Calculated properties

monoclinic TiHf3N4 in C2/m, no. 12, C atom occupying a N lattice site (site 1 of 5), 1 in 24; PBEsol+DMFT; largest long-lived d-shell local moment in the paramagnetic state: 0.174 μB; max. d-shell μ_inst: 1.468 μB
(001) tetragonal AgCsBr2 surface in P4/nmm, no. 129, 10.1 Å film; MS-B86bl; conduction band minimum below the vacuum level: 2.60 eV
LaPd4Ag2 in I4/mmm; OFR2; electronic DOS in a window of about ±0.4 eV centered on the Fermi energy: 0.405 states/eV per atom
tetragonal Ir2RuZr in P4/mmm, no. 123; LDA; electronic DOS in a window of about ±0.4 eV centered on the Fermi energy: 0.982 states/eV per atom
Y2IrSi2 in C2/m; vdW-DF-cx; electronic DOS in a window of about ±0.2 eV centered on the Fermi energy: 0.644 states/eV per atom
(110) cubic Ga2IrCr surface in Fm-3m, no. 225, 6.4 Å film; LDA; computed band gap: 0.00 eV
monoclinic Nb4Ta2As3P3 in C2, no. 5, neutral As-on-Nb antisite defect (site 3 of 3), 36-atom cell; r2SCAN; mean outward displacement of first-shell atoms from the defect site: 0.059 angstrom; maximum host-atom displacement: 0.105 angstrom
orthorhombic NaTaO3 (sodium metatantalate) in Cmcm, no. 63, neutral Ta-on-Na antisite defect (4-fold site), 40-atom cell, from the pure elements; r2SCAN; E_f: 4.61 eV
MgZn2S2Se in Cm, In substituting for Mg, 1 in 6; PBEsol (remark: doubtful: the cell isn't fully relaxed); net magnetic moment of the simulation cell (spin only): 0.889 μB; maximum atom-resolved spin moment: 0.194 μB
rhombohedral CaGeO3 (calcium metagermanate) in R-3, no. 148, (11-20)-oriented surface, 7.7 Å film; PBEsol; E_surf: 0.89 J m⁻²
orthorhombic AlYGeO5 in Pbam, no. 55, Cd atom occupying an Al lattice site, 1 in 4; r2SCAN; lattice constant a: 7.307 angstrom; cell length b: 8.455 angstrom; c lattice constant: 5.702 angstrom; mean dopant-site bond length (CN = 6): 2.135 angstrom; volumetric strain based on volume per atom: 3.995 %
monoclinic MoW4S6Te4 in Cm, no. 8, isolated sheet, 1 layer; r²SCAN+D3(BJ) (remark: doubtful); ionization potential (IP): 5.01 eV
(110) monoclinic ZnCu5Au4 surface in C2/m, no. 12, 11.2 Å film; HSEsol; electronic DOS in a window of about ±0.2 eV centered on the Fermi energy: 0.251 states/eV per atom
monoclinic O2I in P2_1/c, no. 14, neutral O-site vacancy (site 3 of 4), 24-atom cell, O-rich; LDA (remark: doubtful: it includes the strain energy of another functional's geometry); E_f: 0.95 eV
triclinic ZrS2I2 in P-1, no. 2, isolated sheet, 3 layers; LDA; computed band gap: 1.21 eV
tetragonal Sc5As4Se in I4/m, no. 87; r2SCAN; electronic DOS in a window of about ±0.4 eV centered on the Fermi energy: 0.229 states/eV per atom
(11-20) trigonal Au2Pt surface in P-3m1, no. 164, 4.3 Å film; PBEsol; work function Φ: 5.24 eV
monoclinic TiS2I2 in C2/m, no. 12, isolated sheet, 1 layer; rVV10; ionization potential (IP): 5.88 eV
rhombohedral BiSbAs2 in R3m, no. 160, Sn atom occupying a Sb lattice site, 1 in 7; rVV10; substitution energy: -0.21 eV
(111) cubic NbFr2Br6 surface in Fm-3m, no. 225, 12.4 Å film; PBEsol; work function Φ: 3.95 eV
(11-20) hexagonal HfBe2 surface in P6/mmm, no. 191, 5.6 Å film; HSE06; work function Φ: 4.43 eV
tetragonal Ba4SbBiO in I4mm, no. 107; PBEsol; computed band gap: 0.51 eV
(100) tetragonal MoNbN surface in P4/nmm, no. 129, 6.1 Å film; r2SCAN; electronic DOS in a window of about ±0.2 eV centered on the Fermi energy: 0.598 states/eV per atom
cubic FeLaSr2O6 in Fm-3m, no. 225; WC (remark: not the ground state); maximum atom-resolved spin moment: 2.406 μB
tetragonal Al4Mn4SiGe3 in I4mm, no. 107; PBEsol; electronic DOS in a window of about ±0.4 eV centered on the Fermi energy: 0.540 states/eV per atom; spin polarisation of the electronic states near the Fermi level: -41.96 %; maximum atom-resolved spin moment: 1.675 μB; formation energy referenced to the P4/nmm phases of MnAlGe and MnAlSi: 1.369 meV atom⁻¹
zinc-blende cadmium monosulfide in F-43m, no. 216, Gd atom occupying a Cd lattice site, 1 in 16; HSE06; computed width of the largest electronic gap close to EF: 2.077 eV; computed highest occupied to lowest unoccupied eigenvalue gap: 0.000 eV [expt.: undoped CdS (sphalerite, F-43m): band gap = 2.4 eV]
monoclinic CdNaCsO2 in C2/c, no. 15; PBEsol; atomic volume: 18.8 Å³ per atom
tetragonal AlMg2NaS4 in I-42m, no. 121, In atom occupying an Al lattice site, 1 in 8; MACE-MPA-0+D3(BJ) (machine-learned potential); substitution energy: 1.56 eV
monoclinic Sn4S4Se3Te in Pm, no. 6; r²SCAN+D3(BJ); electronic DOS in a window of about ±0.4 eV centered on the Fermi energy: 0.082 states/eV per atom
rhombohedral Co4Rh3 in R3m, no. 160, Ru atom occupying a Co lattice site (site 3 of 4), 6.25% Ru; r²SCAN+rVV10; electronic DOS in a window of about ±0.4 eV centered on the Fermi energy: 1.035 states/eV per atom; spin polarisation of the electronic states near the Fermi level: -35.94 %; net magnetic moment of the simulation cell (spin only): 37.92 μB; maximum atom-resolved spin moment: 2.162 μB
2H-niobium(IV) sulfide; GFN1-xTB (tight binding) (remark: doubtful: it relaxed to a cell whose proportions differ from the given one's by over 8%); electronic DOS in a window of about ±0.4 eV centered on the Fermi energy: 1.018 states/eV per atom
Mo15Co in Pm-3m, Ta substituting for Mo (site 4 of 4), 1 in 30; PBEsol; electronic DOS in a window of about ±0.4 eV centered on the Fermi energy: 0.771 states/eV per atom; spin polarisation of the electronic states near the Fermi level: -3.20 %; net magnetic moment of the simulation cell (spin only): 3.277 μB; maximum atom-resolved spin moment: 1.299 μB